{"formula": "cubic AlGa3P4", "sg": "P-43m, cubic", "xc": "GW (G0W0 from PBEsol)", "calculated Eg (direct) [eV]": 2.078}
{"formula": "rhombohedral SiGe", "sg": "R3m, rhombohedral", "case": "+1% (0001) biaxial strain, out-of-plane dimension fixed", "xc": "PBE0", "calculated Eg (direct) [eV]": 1.667}
{"formula": "monoclinic InGaAl2N4", "sg": "Cm, monoclinic", "case": "[010] axis strained by +2.4%, remaining dimensions unchanged", "xc": "HSE06@PBE", "calculated Eg (direct) [eV]": 2.976}
{"formula": "rhombohedral MgZnSi2O6", "sg": "R3, rhombohedral", "xc": "GW (G0W0 from PBEsol)", "calculated Eg (direct) [eV]": 7.643}